cubic manganese sesquioxide (Ia-3, #206) by DFT (PBEsol) => cell parameter a 9.378 Å; vs experiment: a = 9.429 Å (cubic)
W3MoS8 (Pmm2), Nb substituting for W (site 2 of 3), 1 in 6 by r2SCAN+D3(BJ) => cell parameter a 3.197 Å, lattice constant b 12.21 Å, cell parameter along the c axis 5.537 Å, mean dopant-site bond length (CN = 6) 2.436 Å, relative change in volume per atom 0.354 %